Simulation summary

At the harmonic transition-state theory on optB88-vdW//rev-vdW-DF2 level, the reaction ZrBr₄* + SiH₃* → ZrBr₃* + SiH₃Br* on Si-terminated ZrSi₂(021) (axes c < a < b) (remark: the same calculation in rev-vdW-DF2 missed its lab check on barriers; the saddle is only one stage's, and another may be higher; a lower path, on which other bonds change too, may exist; the barrier may be too low, as DFT didn't follow the whole path; DFT didn't follow the whole path) shows a log10(k_f/s⁻¹) at 200 °C, per site at unit coverages of -3.0, a log10(k_f/s⁻¹) at 300 °C, per site at unit coverages of -0.2, a log10(k_f/s⁻¹) at 400 °C, per site at unit coverages of 1.8 and a log10 of the reverse rate constant in s⁻¹ at 300 °C, per site at unit coverages of 6.5.

According to harmonic transition-state theory on r2SCAN+rVV10//rev-vdW-DF2, CH₃CCH* dissociation to CH₂CCH* and H* on Mo/Si-terminated t-MoSi₂(110) (remark: the same calculation in rev-vdW-DF2 missed its lab check on barriers) has a log10(k_1/s⁻¹), forward step, T = 200 °C of 3.7, a log10(k_1/s⁻¹), forward step, T = 300 °C of 5.3, a log10(k_1/s⁻¹), forward step, T = 400 °C of 6.4, a log10 of the reverse rate constant in s⁻¹ at 300 °C, per site at unit coverages of 9.4 and a log10 of the reactive sticking coefficient at 300 °C of 0.0.

According to harmonic transition-state theory on RPBE//rev-vdW-DF2, the elementary step Mo((CH₃)₃CN)2(N(CH₃)₂)2(ads) → Mo(CH₃C(CH₂)(CH₃)N)((CH₃)₃CN)(N(CH₃)₂)2(ads) + H(ads) on CO-precovered Mo(110) (9.1 CO nm⁻²) (in-plane cell area 1.75 nm²) (remark: the barrier may be far too high, as the path may not begin at the reactant's lowest pose; may be too fast, as any rise to the separated fragments isn't counted; the reactant is unbound in this method, so this means little) has a log10(k_1/s⁻¹), forward step, T = 200 °C of 1.7, a log10(k_1/s⁻¹), forward step, T = 300 °C of 3.9 and a log10(k_1/s⁻¹), forward step, T = 400 °C of 5.6.

According to harmonic transition-state theory on rev-vdW-DF2, Ir(acac)3(ads) → Ir(CH₃C(O)CC(CH₃)O)(acac)2(ads) + H(ads) on B-precovered Ir(111) (23.0 B/nm²) (1.61 nm² cell, acac: acetylacetonate) (remark: this method missed its lab check on clean surfaces' barriers; the layer has a lower arrangement that the search missed; the barrier may be too high, as the path starts above the reactants' lowest state; the search may have missed a lower arrangement of the layer; may be too fast, as any rise to the separated fragments isn't counted) has a log10(k_1/s⁻¹), forward step, T = 200 °C of -3.1, a log10(k_1/s⁻¹), forward step, T = 300 °C of -0.5, a log10(k_1/s⁻¹), forward step, T = 400 °C of 1.3 and a log10 of the reactive sticking coefficient at 300 °C of -3.6.

According to harmonic transition-state theory on optB88-vdW//rev-vdW-DF2, the reaction Ni(iPr-amd)2* → Ni(iPr-amd)* + iPr-amd* on Ni/Si-terminated NiSi(111) precovered with 3.9 CH3 per nm² (1.54 nm² cell, iPr-amd: N,N'-diisopropylacetamidinate) (remark: the same calculation in rev-vdW-DF2 missed its lab check on clean surfaces' barriers; an adsorbed state may be short-lived; the surface itself rearranges; the layer rearranges into a higher form than its reference, and a lower one may exist; a lower path may have been missed; may be too fast, as any rise to the separated fragments isn't counted) has a log10(k_1/s⁻¹), forward step, T = 200 °C of 3.8, a log10(k_1/s⁻¹), forward step, T = 300 °C of 4.5 and a log10(k_1/s⁻¹), forward step, T = 400 °C of 5.0.

According to harmonic transition-state theory on RPBE//rev-vdW-DF2, H transfer from adsorbed CH₃OH to the surface, leaving adsorbed CH₂OH, on Ru(0001) already bearing 1.9 MeCp ligands per square nanometer (in-plane cell area 1.59 nm²) has a log10(k_1/s⁻¹), forward step, T = 200 °C of 4.0, a log10(k_1/s⁻¹), forward step, T = 300 °C of 5.4, a log10(k_1/s⁻¹), forward step, T = 400 °C of 6.4 and a log10 of the reverse rate constant in s⁻¹ at 300 °C, per site at unit coverages of 6.2.

According to harmonic transition-state theory on RPBE//rev-vdW-DF2, CHCHCHCCHCH* → CHCHCCHCCH* + H* on Rh(100) has a log10(k_1/s⁻¹), forward step, T = 200 °C of 6.9, a log10(k_1/s⁻¹), forward step, T = 300 °C of 8.0, a log10(k_1/s⁻¹), forward step, T = 400 °C of 8.7 and a log10 of the reverse rate constant in s⁻¹ at 300 °C, per site at unit coverages of 5.4.

At the harmonic transition-state theory on r2SCAN+rVV10//rev-vdW-DF2 level, the reaction Al(N(CH3)2)2Cl* → Al(N(CH3)2)Cl* + N(CH3)2* on Al/Ru-terminated RuAl(110) (remark: the same calculation in rev-vdW-DF2 missed its lab check on barriers; the slab's lower magnetic state isn't used) shows a log10(k_1/s⁻¹), forward step, T = 200 °C of 6.1, a log10(k_1/s⁻¹), forward step, T = 300 °C of 7.3, a log10(k_1/s⁻¹), forward step, T = 400 °C of 8.1, a log10 of the reverse rate constant in s⁻¹ at 300 °C, per site at unit coverages of 10.0 and a log10 of the reactive sticking coefficient at 300 °C of 0.0.

According to harmonic transition-state theory on r2SCAN+rVV10//rev-vdW-DF2, H atom transfer from adsorbed CH₃CCH₂ to the Al-terminated NiAl(100) surface, leaving CH₂CCH₂* (remark: the same calculation in rev-vdW-DF2 missed its lab check on barriers) has a log10(k_1/s⁻¹), forward step, T = 200 °C of 3.3, a log10(k_1/s⁻¹), forward step, T = 300 °C of 4.9, a log10(k_1/s⁻¹), forward step, T = 400 °C of 6.1 and a log10 of the reverse rate constant in s⁻¹ at 300 °C, per site at unit coverages of 0.2.

At the harmonic transition-state theory on r2SCAN+rVV10//rev-vdW-DF2 level, the reaction Cu(hfac)(cod)* → Cu(cyclo[CCH2CH2CHCHCH2CH2CH])(hfac)* + H* on Al-terminated θ-CuAl2(001) precovered with 21.9 Cu per nm² (1.83 nm² cell, cod: 1,5-cyclooctadiene, hfac: hexafluoroacetylacetonate) (remark: the same calculation in rev-vdW-DF2 missed its lab check on clean surfaces' barriers; the surface itself rearranges; the layer rearranges into a lower form than its reference; an adsorbed state may be short-lived; it may split as it lands; counts from the reactant's rearranged layer; the layer is metastable; may be too fast, as any rise to the separated fragments isn't counted) shows a log10(k_1/s⁻¹), forward step, T = 200 °C of 5.9, a log10(k_1/s⁻¹), forward step, T = 300 °C of 7.1 and a log10(k_1/s⁻¹), forward step, T = 400 °C of 7.9.

According to harmonic transition-state theory on RPBE//rev-vdW-DF2, CH₃NH₂* → CH₂NH₂* + H* on Pt(111) has a log10(k_1/s⁻¹), forward step, T = 200 °C of 0.1, a log10(k_1/s⁻¹), forward step, T = 300 °C of 2.2, a log10(k_1/s⁻¹), forward step, T = 400 °C of 3.7, a log10 of the reverse rate constant in s⁻¹ at 300 °C, per site at unit coverages of 3.3 and a log10 of the reactive sticking coefficient at 300 °C of -9.6.

At the harmonic transition-state theory on rev-vdW-DF2 level, the reaction Ta(CH3)2(NH)Cl* → Ta(CH3)2Cl* + NH* on N-terminated ε-TaN(10-11) (remark: this method missed its lab check on barriers) shows a log10(k_1/s⁻¹), forward step, T = 200 °C of 4.9, a log10(k_1/s⁻¹), forward step, T = 300 °C of 6.2, a log10(k_1/s⁻¹), forward step, T = 400 °C of 7.2 and a log10 of the reverse rate constant in s⁻¹ at 300 °C, per site at unit coverages of 7.8.

According to harmonic transition-state theory on rev-vdW-DF2, the reaction CO* → C* + O* on Al/Cu-terminated η2-CuAl(001) (axes b < c < a) (remark: this method missed its lab check on barriers; the surface itself rearranges) has a log10(k_1/s⁻¹), forward step, T = 200 °C of 2.1, a log10(k_1/s⁻¹), forward step, T = 300 °C of 3.7, a log10(k_1/s⁻¹), forward step, T = 400 °C of 4.8, a log10 of the reverse rate constant in s⁻¹ at 300 °C, per site at unit coverages of -2.7 and a log10 of the reactive sticking coefficient at 300 °C of -5.2.

At the harmonic transition-state theory on RPBE//rev-vdW-DF2 level, the reaction AlI3* → AlI2* + I* on Al/Sc-terminated Al3Sc(111) precovered with 2.5 (MeCp) per nm² (in-plane cell area 2.03 nm²) (remark: the surface itself rearranges; it may split as it lands; may include a further rebuilding of the surface; may be too fast, as any rise to the separated fragments isn't counted; the reactant is unbound in this method, so this means little) shows a log10(k_1/s⁻¹), forward step, T = 200 °C of 11.6, a log10(k_1/s⁻¹), forward step, T = 300 °C of 11.7 and a log10(k_1/s⁻¹), forward step, T = 400 °C of 11.8.

At the harmonic transition-state theory on rev-vdW-DF2 level, AlH(CH₃)₂* dissociation to AlH(CH₃)* + CH₃* on Ni₂Al₃(101̄1)-Al (remark: this method missed its lab check on barriers) shows a log10(k_1/s⁻¹), forward step, T = 200 °C of 10.0, a log10(k_1/s⁻¹), forward step, T = 300 °C of 10.4, a log10(k_1/s⁻¹), forward step, T = 400 °C of 10.6, a log10 of the reverse rate constant in s⁻¹ at 300 °C, per site at unit coverages of 5.9 and a log10 of the reactive sticking coefficient at 300 °C of 0.0.

At the harmonic transition-state theory on RPBE//rev-vdW-DF2 level, the cleavage of one H atom from adsorbed SiHBr₂ to form SiBr₂* and H* on the Sc/Si termination of ScSi(010) (axes chosen so that c < a < b) (remark: an adsorbate has partly split; only an estimate, as no saddle converged) shows a log10(k_1/s⁻¹), forward step, T = 200 °C of 10.0, a log10(k_1/s⁻¹), forward step, T = 300 °C of 10.7 and a log10(k_1/s⁻¹), forward step, T = 400 °C of 11.1.

At the harmonic transition-state theory on rev-vdW-DF2 level, the reaction SiH3CH3* → CH3* + SiH3* on Co/Si-terminated CoSi(100) precovered with 3.4 CH2CHCH2 per nm² (1.17 nm² cell) (remark: this method missed its lab check on clean surfaces' barriers; the layer rearranges into a higher form than its reference, and a lower one may exist) shows a log10(k_1/s⁻¹), forward step, T = 200 °C of 0.5, a log10(k_1/s⁻¹), forward step, T = 300 °C of 2.5, a log10(k_1/s⁻¹), forward step, T = 400 °C of 3.9, a log10 of the reverse rate constant in s⁻¹ at 300 °C, per site at unit coverages of 5.5 and a log10 of the reactive sticking probability at 300 °C, assuming no blocking by the layer of -8.4.

At the harmonic transition-state theory on RPBE//rev-vdW-DF2 level, the SiHCl₃* → SiHCl₂* + Cl* step on Si-terminated NiSi₂(111) at a PF₃ precoverage of 1.7 nm⁻² (in-plane cell area 1.15 nm²) (remark: DFT didn't follow the whole path; the reactant is unbound in this method, so this means little) shows a log10(k_1/s⁻¹), forward step, T = 200 °C of 4.5, a log10(k_1/s⁻¹), forward step, T = 300 °C of 5.8 and a log10(k_1/s⁻¹), forward step, T = 400 °C of 6.8.

At the harmonic transition-state theory on rev-vdW-DF2 level, the reaction Mo(HN(CH3)2)(N(CH3)2)3N* → Mo(N(CH3)2)3N* + HN(CH3)2* on Mo/N-terminated β-Mo2N(001) (remark: this method missed its lab check on barriers; only an estimate, as no saddle converged) shows a log10(k_1/s⁻¹), forward step, T = 200 °C of 5.2, a log10(k_1/s⁻¹), forward step, T = 300 °C of 6.9, a log10(k_1/s⁻¹), forward step, T = 400 °C of 8.1 and a log10 of the reverse rate constant in s⁻¹ at 300 °C, per site at unit coverages of -9.9.

According to harmonic transition-state theory on rev-vdW-DF2, the reaction SiH2I2* → SiH2I* + I* on Si-terminated Mo3Si(110) precovered with 14.8 F per nm² (1.35 nm² cell) (remark: this method missed its lab check on clean surfaces' barriers; the surface itself rearranges; the layer rearranges into a lower form than its reference; an adsorbed state may be short-lived; it may split as it lands; the layer has a lower arrangement that the search missed; counts from the reactant's rearranged layer; the top may be too high, as its layer is in a higher form than the reactant's; may include a further rebuilding of the surface; only an estimate, as no saddle converged) has a log10(k_1/s⁻¹), forward step, T = 200 °C of -12.1, a log10(k_1/s⁻¹), forward step, T = 300 °C of -8.0 and a log10(k_1/s⁻¹), forward step, T = 400 °C of -5.1.

At the harmonic transition-state theory on r2SCAN+rVV10//rev-vdW-DF2 level, the reaction SiH3CH3* → SiH2CH3* + H* on Si-terminated tetragonal WSi2(112) precovered with 14.5 Si per nm² (1.24 nm² cell) (remark: the same calculation in rev-vdW-DF2 missed its lab check on clean surfaces' barriers; the surface itself rearranges; the layer rearranges into a lower form than its reference; an adsorbed state may be short-lived; the search may have missed a lower arrangement of the layer) shows a log10(k_1/s⁻¹), forward step, T = 200 °C of 7.3, a log10(k_1/s⁻¹), forward step, T = 300 °C of 8.0 and a log10(k_1/s⁻¹), forward step, T = 400 °C of 8.5.

According to harmonic transition-state theory on r2SCAN+rVV10//rev-vdW-DF2, SiH₃CH₃* → SiH₂CH₃* + H* on Ta-precovered, Si-terminated TaSi₂(101̄2) (17.7 Ta/nm²) (in-plane cell area 1.53 nm²) (remark: the same calculation in rev-vdW-DF2 missed its lab check on clean surfaces' barriers; it may split as it lands; the layer has a lower arrangement that the search missed; further bonds break past the saddle) has a log10(k_1/s⁻¹), forward step, T = 200 °C of 9.7, a log10(k_1/s⁻¹), forward step, T = 300 °C of 10.3 and a log10(k_1/s⁻¹), forward step, T = 400 °C of 10.7.

According to harmonic transition-state theory on RPBE//rev-vdW-DF2, the reaction Pt(CH3)3(Cp)* → Pt(CH3)3* + (Cp)* on Si-terminated PtSi(011) (axes b < a < c) precovered with 15.8 Si per nm² (in-plane cell area 1.58 nm²) (remark: the search may have missed a lower arrangement of the layer; DFT didn't follow the whole path; may be too fast, as any rise to the separated fragments isn't counted; the reactant is unbound in this method, so this means little) has a log10(k_1/s⁻¹), forward step, T = 200 °C of 4.0, a log10(k_1/s⁻¹), forward step, T = 300 °C of 5.4 and a log10(k_1/s⁻¹), forward step, T = 400 °C of 6.4.

According to harmonic transition-state theory on rev-vdW-DF2, cleavage of Al(CH₃)ClF* into Al(CH₃)F* + Cl* on a D0₂₃ ZrAl₃(110) slab terminated by Al (remark: this method missed its lab check on barriers) has a log10(k_1/s⁻¹), forward step, T = 200 °C of 11.4, a log10(k_1/s⁻¹), forward step, T = 300 °C of 11.6, a log10(k_1/s⁻¹), forward step, T = 400 °C of 11.8, a log10 of the reverse rate constant in s⁻¹ at 300 °C, per site at unit coverages of 11.6 and a log10 of the reactive sticking coefficient at 300 °C of 0.0.